Simulation summary

Q: What does HSE06 give for a Be_{Si} center in alpha-quartz silica (P3221) (charge -1, spin 1/2, about C1 symmetry, nucleus: O with 2 Si at 1.62 Å, 2.66 Å from the atom with the most spin)?
A: The ¹⁷O isotropic hyperfine coupling constant is -7.72 MHz, the oxygen-17 anisotropic hyperfine constant b, defined by A∥ = a + 2b is -2.01 MHz, the ¹⁷O nuclear quadrupole coupling e²Qq/h is -5.57 MHz, the asymmetry parameter of the electric-field-gradient (EFG) tensor is 0.21, the N↑ − N↓ in the atom's Voronoi cell is 0.011 electrons and the Ns↑ − Ns↓ in the atom's PAW sphere is 0.001 electrons.

Q: What does r2SCAN on HSE06 geometries give for a Ni_{Hf} center in monoclinic hafnium oxide (P21/c) (charge 0, spin 1, about C1 symmetry, nucleus: O with 3 Hf at 2.04 to 2.18 Å, 4.02 Å from the atom with the most spin) (remark: the ground state is unsure; in a test radical the isotropic part was over 25% off the all-electron value)?
A: The ¹⁷O isotropic hyperfine coupling constant is -6.51 MHz and the oxygen-17 anisotropic hyperfine constant b, defined by A∥ = a + 2b is -5.17 MHz.